At the HISS level, RbSnInCl6 in P312 (remark: doubtful) shows an orientationally averaged effective hole mass (harmonic average) of 7.118 m_0.